## Ra₂LaOsO₆ in P6₃mc
DFT (r2SCAN) results
formation energy from the elements: -2.54 eV atom⁻¹

## Cs₂CdZn₃Bi₄ in Ibam
r2SCAN+rVV10 results
formation energy from the elements: -0.25 eV atom⁻¹